Relaxed structures from a DFT study of La on Hf's site in HfZrO4 (P-1)

They can include metastable forms and reference structures, such as a clean host or a free molecule. Learned potentials proposed many of the starting structures, and made any amorphous part.

A periodic cell (Hf11LaO48Zr12, charge +1), relaxed in r2SCAN with forces of up to 0.27 eV/Å left:
72
Lattice="-6.0065 5.1987 -5.2178 -6.0416 -5.2094 -5.2139 -3.3502 0.0228 10.493" pbc="T T T"
O -8.535 -0.975 -6.977
Zr -10.248 0.152 -6.706
Hf -7.347 -2.417 -6.259
Hf -7.316 2.785 -6.317
O -9.025 1.683 -6.018
O -10.951 -1.34 -5.317
O -6.271 -3.964 -5.148
O -11.355 1.247 -5.068
O -6.253 1.323 -5.067
O -8.111 3.552 -4.514
O -8.156 -1.76 -4.384
Hf -9.765 2.372 -4.173
Hf -9.849 -2.835 -4.109
Zr -12.058 -0.255 -3.692
Zr -6.967 -0.208 -3.688
O -8.594 0.937 -3.36
O -10.473 -1.386 -2.706
O -5.357 3.875 -2.719
O -5.479 -1.202 -2.552
O -10.901 1.308 -2.541
O -5.731 1.397 -2.467
O -5.87 -3.889 -2.39
O -2.623 -1.102 -2.063
O -7.739 -0.941 -1.765
O -7.679 4.271 -1.786
O -12.706 -0.837 -1.716
Zr -9.368 0.168 -1.47
Zr -4.282 0.162 -1.436
Zr -14.413 0.26 -1.423
Hf -6.482 2.8 -1.069
Hf -6.489 -2.412 -1.042
O -8.183 -3.494 -0.756
O -3.021 1.64 -0.823
O -8.197 1.708 -0.744
O -10.015 -1.291 -0.051
O -4.882 -1.303 -0.063
O -5.382 1.246 0.151
O -10.539 1.284 0.16
O -7.234 3.446 0.84
O -12.304 -1.842 0.913
O -7.187 -1.764 0.858
Hf -8.905 -2.794 1.132
Hf -8.911 2.324 1.155
Zr -0.886 -0.158 1.521
Zr -11.111 -0.286 1.62
Zr -6.014 -0.231 1.567
O -7.79 -4.363 1.824
O -12.825 0.686 1.905
O -7.744 0.829 1.851
O -2.629 0.894 1.851
O -4.379 -1.379 2.499
O -9.525 -1.395 2.578
O -9.495 3.84 2.58
O -10.068 -3.858 2.778
O -10.032 1.328 2.793
O -4.938 1.332 2.773
O -6.693 -0.929 3.488
Zr -3.338 0.229 3.736
Zr -8.402 0.217 3.826
Hf -5.44 -2.48 3.974
Hf -5.554 2.807 4.184
O -7.153 -3.428 4.352
O -7.328 1.855 4.414
O -9.289 -1.163 5.143
O -4.186 -1.331 5.222
O -9.088 3.953 5.172
O -4.425 1.295 5.37
O -6.836 -0.29 5.93
Hf -8.093 2.519 6.327
La -7.839 -2.634 6.469
Zr -4.913 -0.133 6.84
O -6.885 0.786 6.961

A periodic cell (Hf23LaO96Zr24, charge +1), relaxed in r2SCAN with forces of up to 0.11 eV/Å left:
144
Lattice="4.2063 -10.4216 -5.2528 -4.2767 -10.3946 5.2606 -6.9153 -0.0147 -10.4522" pbc="T T T"
Zr -3.563 -10.601 -14.185
O -2.521 -9.088 -12.888
O -4.412 -6.114 -12.264
O -4.303 -11.259 -12.241
Zr -0.895 -10.232 -11.982
Hf -3.158 -12.793 -11.563
Hf -3.163 -7.593 -11.55
O -4.92 -13.772 -11.312
O -4.872 -8.67 -11.288
O -6.727 -11.679 -10.574
O -1.571 -11.699 -10.571
O -6.714 -6.492 -10.57
O -6.642 -1.279 -10.561
O -2.027 -9.131 -10.328
O -4.441 -15.909 -9.791
O -3.884 -6.949 -9.662
O -3.879 -12.2 -9.614
Hf -5.694 -13.104 -9.417
Hf -5.583 -8.044 -9.427
Hf -0.469 -8.032 -9.389
Hf -5.587 -2.813 -9.368
La -5.472 -18.261 -9.292
Zr -7.889 -10.628 -8.961
Zr -7.942 -15.798 -8.927
Zr -2.515 -15.744 -8.894
Zr -2.68 -10.632 -8.948
Zr -7.83 -5.43 -8.94
Zr -2.697 -5.438 -8.923
O -4.48 -14.829 -8.775
O -4.408 -9.554 -8.686
O 0.711 -9.521 -8.675
O -4.427 -4.334 -8.635
O -1.105 -11.785 -7.955
O -6.268 -11.711 -7.976
O -6.196 -6.573 -7.99
O -1.128 -6.58 -7.961
O -6.217 -1.372 -7.942
O -6.429 -16.794 -7.804
O -6.689 -9.079 -7.825
O -1.627 -14.269 -7.714
O -6.676 -14.19 -7.713
O -1.609 -9.07 -7.728
O -6.734 -3.863 -7.7
O -3.576 -16.691 -7.295
O -8.56 -11.278 -7.02
O -3.407 -11.284 -7.013
O 1.712 -11.278 -7.043
O -8.518 -6.135 -7.008
O -3.446 -6.098 -7.016
Zr -5.128 -10.227 -6.766
Zr -0.019 -10.186 -6.751
Zr -5.233 -15.433 -6.68
Zr -5.14 -4.96 -6.745
Hf -7.264 -7.685 -6.525
Hf -2.284 -18.015 -6.331
Hf -7.408 -12.785 -6.305
Hf -2.239 -12.793 -6.299
Hf -2.249 -7.605 -6.323
O -3.948 -13.938 -6.099
O -8.963 -8.658 -6.138
O -3.987 -19.102 -6.023
O -9.109 -13.875 -6.005
O -4.005 -8.653 -6.049
O 1.139 -8.663 -6.048
O -3.918 -3.479 -6.029
O -0.718 -16.885 -5.359
O -5.799 -11.709 -5.358
O -0.703 -6.487 -5.353
O -5.834 -16.894 -5.299
O -0.679 -11.683 -5.335
O -6.016 -6.527 -5.27
O -6.296 -14.352 -5.093
O -1.144 -14.322 -5.108
O -6.325 -9.127 -5.138
O -1.184 -9.132 -5.123
O -6.214 -3.894 -5.103
O -1.132 -3.931 -5.117
O -3.07 -17.277 -4.511
O -8.109 -12.194 -4.392
O -3.014 -12.163 -4.44
O 2.147 -12.133 -4.417
O -3.036 -6.933 -4.427
O 2.088 -6.926 -4.441
O -2.943 -1.739 -4.412
Hf 0.399 -8.017 -4.154
Hf -4.724 -13.24 -4.141
Hf 0.434 -13.216 -4.127
Hf -4.715 -8.052 -4.139
Hf -4.645 -2.771 -4.14
Zr -1.816 -15.828 -3.704
Zr -6.92 -10.677 -3.679
Zr -1.812 -10.636 -3.716
Zr -1.81 -5.422 -3.718
O -3.562 -9.553 -3.452
O 1.586 -9.528 -3.458
O 1.58 -14.754 -3.439
O -3.554 -14.722 -3.427
O -8.614 -9.687 -3.356
O -3.554 -4.333 -3.416
O -0.247 -16.962 -2.751
O -5.327 -11.796 -2.716
O -0.23 -11.765 -2.73
O -5.307 -6.554 -2.703
O -0.246 -6.552 -2.744
O -0.756 -19.441 -2.529
O -5.868 -14.271 -2.483
O -0.718 -14.267 -2.481
O -0.731 -9.051 -2.524
O -5.85 -9.048 -2.505
O -0.734 -3.819 -2.503
O -2.597 -16.518 -1.838
O -2.537 -11.278 -1.798
O -2.508 -6.058 -1.777
O -7.626 -11.312 -1.733
Zr 0.864 -10.181 -1.56
Zr -4.286 -15.396 -1.509
Zr 0.898 -15.38 -1.479
Zr -4.262 -10.181 -1.508
Zr -4.189 -4.96 -1.462
Zr 0.845 -4.967 -1.516
Hf -1.402 -17.996 -1.089
Hf -6.467 -12.805 -1.062
Hf -1.386 -12.813 -1.098
Hf -1.351 -7.597 -1.093
Hf -1.314 -2.347 -1.074
O -3.095 -13.879 -0.793
O -3.085 -8.649 -0.823
O -3.031 -3.433 -0.78
O 0.009 -16.77 -0.169
O -4.917 -11.665 -0.091
O -0.328 -19.547 0.048
O -0.288 -14.269 0.146
O -5.409 -9.104 0.112
O -0.273 -9.128 0.076
O -0.244 -3.91 0.125
O -2.13 -12.142 0.802
O -2.103 -6.941 0.811
Hf -3.866 -13.189 1.11
Hf -3.836 -7.99 1.092
Zr -6.042 -10.593 1.551
O -2.702 -14.68 1.832
O -2.677 -9.522 1.777
O -4.458 -11.724 2.534
Zr -3.37 -10.133 3.733

A periodic cell (Hf11LaO48Zr12, charge +1), relaxed in HSE06 with forces of up to 0.18 eV/Å left:
72
Lattice="-6.0065 5.1987 -5.2178 -6.0416 -5.2094 -5.2139 -3.3502 0.0228 10.493" pbc="T T T"
O -8.55 -0.98 -6.992
Zr -10.245 0.153 -6.711
Hf -7.349 -2.417 -6.26
Hf -7.321 2.788 -6.32
O -9.029 1.67 -6.009
O -10.953 -1.331 -5.321
O -6.264 -3.971 -5.144
O -11.353 1.238 -5.065
O -6.254 1.315 -5.065
O -8.107 3.567 -4.518
O -8.153 -1.748 -4.393
Hf -9.762 2.372 -4.171
Hf -9.846 -2.837 -4.112
Zr -12.061 -0.254 -3.689
Zr -6.969 -0.209 -3.686
O -8.581 0.938 -3.349
O -10.486 -1.378 -2.709
O -5.367 3.885 -2.72
O -5.487 -1.191 -2.554
O -10.89 1.298 -2.537
O -5.718 1.391 -2.468
O -5.854 -3.897 -2.392
O -2.635 -1.111 -2.078
O -7.75 -0.944 -1.782
O -7.692 4.268 -1.801
O -12.721 -0.84 -1.73
Zr -9.363 0.166 -1.476
Zr -4.28 0.157 -1.439
Zr -14.411 0.26 -1.427
Hf -6.484 2.802 -1.072
Hf -6.489 -2.412 -1.045
O -8.18 -3.508 -0.751
O -3.025 1.623 -0.821
O -8.198 1.692 -0.738
O -10.018 -1.282 -0.056
O -4.882 -1.295 -0.069
O -5.377 1.234 0.152
O -10.535 1.277 0.164
O -7.187 -1.748 0.85
O -7.232 3.462 0.833
O -12.301 -1.828 0.903
Hf -8.904 -2.796 1.133
Hf -8.909 2.322 1.156
Zr -0.886 -0.155 1.522
Zr -11.118 -0.283 1.622
Zr -6.018 -0.23 1.572
O -7.77 -4.352 1.842
O -12.807 0.704 1.921
O -7.728 0.834 1.866
O -2.611 0.902 1.866
O -4.394 -1.368 2.498
O -9.539 -1.386 2.576
O -9.503 3.85 2.58
O -10.057 -3.869 2.78
O -10.019 1.319 2.794
O -4.924 1.322 2.772
O -6.708 -0.93 3.477
Zr -3.333 0.229 3.728
Zr -8.403 0.216 3.82
Hf -5.446 -2.483 3.973
Hf -5.558 2.808 4.181
O -7.162 -3.435 4.366
O -7.336 1.845 4.414
O -9.286 -1.155 5.143
O -4.198 -1.327 5.226
O -9.09 3.96 5.17
O -4.417 1.283 5.37
O -6.838 -0.281 5.971
Hf -8.093 2.518 6.326
La -7.851 -2.632 6.478
Zr -4.915 -0.134 6.843
O -6.869 0.774 6.958

A periodic cell (Hf11LaO48Zr12, charge +1), relaxed in DD-RSH-CAM with forces of up to 0.16 eV/Å left:
72
Lattice="-6.0065 5.1987 -5.2178 -6.0416 -5.2094 -5.2139 -3.3502 0.0228 10.493" pbc="T T T"
O -8.567 -1.006 -7.017
Zr -10.238 0.155 -6.715
Hf -7.354 -2.42 -6.267
Hf -7.321 2.784 -6.319
O -9.015 1.653 -5.986
O -10.963 -1.331 -5.328
O -6.265 -3.976 -5.144
O -11.341 1.239 -5.059
O -6.244 1.317 -5.056
O -8.114 3.577 -4.53
O -8.161 -1.733 -4.415
Hf -9.759 2.371 -4.167
Hf -9.844 -2.834 -4.11
Zr -12.062 -0.253 -3.69
Zr -6.974 -0.207 -3.691
O -8.566 0.95 -3.331
O -10.502 -1.376 -2.717
O -5.376 3.899 -2.732
O -5.495 -1.185 -2.559
O -10.875 1.293 -2.528
O -5.699 1.398 -2.459
O -5.84 -3.895 -2.386
O -2.636 -1.111 -2.074
O -7.768 -0.969 -1.81
O -12.742 -0.86 -1.755
O -7.708 4.254 -1.824
Zr -9.355 0.165 -1.474
Zr -4.282 0.157 -1.438
Zr -14.41 0.259 -1.427
Hf -6.487 2.806 -1.079
Hf -6.493 -2.41 -1.045
O -3.02 1.613 -0.804
O -8.168 -3.529 -0.731
O -8.177 1.671 -0.72
O -10.03 -1.286 -0.066
O -4.888 -1.3 -0.074
O -5.363 1.231 0.16
O -10.511 1.272 0.165
O -7.2 -1.722 0.828
O -7.245 3.485 0.81
O -12.315 -1.799 0.879
Hf -8.901 -2.794 1.134
Hf -8.903 2.319 1.157
Zr -0.891 -0.16 1.519
Zr -11.125 -0.28 1.621
Zr -6.02 -0.228 1.574
O -7.753 -4.331 1.863
O -7.71 0.852 1.886
O -2.598 0.918 1.883
O -12.778 0.748 1.956
O -4.413 -1.368 2.494
O -9.559 -1.384 2.563
O -9.513 3.854 2.572
O -10.047 -3.878 2.777
O -10.002 1.317 2.8
O -4.911 1.317 2.78
O -6.722 -0.943 3.468
Zr -3.329 0.232 3.725
Zr -8.402 0.219 3.82
Hf -5.452 -2.489 3.972
Hf -5.564 2.81 4.176
O -7.146 -3.46 4.387
O -7.327 1.825 4.437
O -9.297 -1.15 5.133
O -4.214 -1.33 5.224
O -9.098 3.956 5.165
O -4.405 1.282 5.376
O -6.843 -0.28 6
Hf -8.094 2.521 6.327
La -7.87 -2.638 6.466
Zr -4.921 -0.134 6.844
O -6.865 0.772 6.963
